First-principles data

formula, symmetry, system, functional, result
karrooite (magnesium dititanate), "Cmcm, No. 63", "(001) facet, top layer MgO, then O, from the bulk band edges", HSE06, electron affinity 1.82 eV
C3H4KN7O, P21, -, r2SCAN+rVV10, energy of formation -0.26 eV/atom
barite-type strontium sulphate(100) slab, -, "top layer O, then Sr", r2SCAN, outer atoms move out from slab middle (O) -0.23 Å
copper magnesium tin selenide (Cu₂MgSnSe₄), "I4̄, No. 82", "Zn incorporated on the Cu sublattice (ZnCu), on the 2a site, fractional coordinates 0, 0, 0", HSE06, transition level above valence band (+1/0) 0.96 eV; transition level below conduction band (+1/0) 0.01 eV